[DFT (r2SCAN)] rhombohedral MgY3Zn4 [R-3m], Y_Mg^{0} defect, supercell of 32 atoms: mean radial shift ⟨Δr⟩ of the defect's first neighbours (negative if inward) = 0.048 Å, maximum atomic displacement in the host lattice = 0.069 Å